Computed values

Compound & System & Theory & Remark & γ_surf (mean of both faces) [J/m^2] & E − E(bulk monoclinic P21/c) [meV per cation] \\
\hline
a free-standing (111) film of 3 cation layers cut from cubic (Fm-3m) HfO2 & bare, held to its symmetry & one-shot HSE06 on r2SCAN+rVV10 orbitals and geometries & not checked against measurements; keeps its phase only while its symmetry is held & 0.99 & 690.6 \\